DFT results

Task: estimate the r2SCAN meta-GGA result for Ga2AlAs3 (P3m1) (+2.4% biaxial strain in the (0001) plane).
Answer: elastic strain energy 13.71 meV atom⁻¹ and mean in-plane stress σ$_{∥}$ (positive = tensile) 3.842 GPa

Q: What does DFT (PBEsol) give for Co$_{5}$Al$_{3}$ (Im$\bar{3}$m)?
A: The V/N is 11.1 A^3/atom.

Task: estimate the DFT (PBEsol) result for CdAlBiTe (R3m).
Answer: elastic constant C$_{44}$ 16.02 GPa, Poisson's ratio from the Hill-averaged bulk and shear moduli 0.309, polycrystalline longitudinal sound velocity 3.324 km/s, v$_{t}$ (polycrystal) 1.748 km/s and θ$_{D}$^el 181.5 K

Q: What does r2SCAN meta-GGA give for Bi$_{2}$Te$_{2}$O$_{7}$ (C2/m) (under uniaxial strain of -2% in the [100] direction)?
A: The frequency of the lowest Γ-point optical mode (negative values denote imaginary frequencies) is -65.47 cm⁻¹, the orientationally averaged electronic relative permittivity ε$_{r}$,∞ is 4.669 and the n$_{avg}$ (long-wavelength limit, mean over directions) is 2.161.

Task: estimate the r2SCAN meta-GGA result for Pd7Cu (Fm-3m) (remark: without LO-TO splitting).
Answer: highest Γ-point phonon frequency 240 cm⁻¹

Q: What does DFT-LDA give for RbAsS₂ (No. 9) (+2% equibiaxial strain in (010))?
A: The V/N is 29.9 A^3/atom.

Q: What does HSE12s give for Cd$_{3}$BiClI$_{2}$ (Pm)?
A: The V/N is 40.7 A^3/atom.

Q: What does PET-OMAD-S (machine-learned potential) give for In$_{2}$Al$_{2}$As$_{3}$Sb (Amm2) (remark: without LO-TO splitting)?
A: The highest Γ-point phonon frequency is 332 cm⁻¹.

Q: What does HSE12 give for NbAl (Fd$\bar{3}$m) (using the WAl cell parameters) (remark: without LO-TO splitting)?
A: The highest Γ-point phonon frequency is 369 cm⁻¹.

Q: What does mBEEF give for Ti$_{6}$ZnAs$_{2}$ (P$\bar{6}$2m)?
A: The N(E) within ~0.2 eV of E$_{F}$ is 0.686 states/eV per atom.

Task: estimate the HSE06 hybrid DFT result for NaFeO$_{3}$ (R$\bar{3}$c) (remark: not the ground state).
Answer: calculated minimum direct band gap 0.567 eV, Hill-averaged shear modulus G$_{H}$ 77.71 GPa, polycrystalline Young's modulus (Hill) 201.0 GPa, max. atomic spin moment m$_{s}$ 2.699 μB, Poisson's ratio from the Hill-averaged bulk and shear moduli 0.293 and polycrystalline longitudinal sound velocity 7.723 km/s

Task: estimate the SevenNet-l3i5 (machine-learned potential) result for ScAgCuSn (F$\bar{4}$3m).
Answer: elastic constant C$_{11}$ 82.61 GPa, elastic constant C$_{12}$ 85.87 GPa and elastic constant C$_{44}$ 24.63 GPa